Computed values

Crystal, Space group, Method, Density of states within about 0.4 eV of the Fermi level [states/eV per atom]
Mg8In, I4/mmm, DFT (LDA), 0.401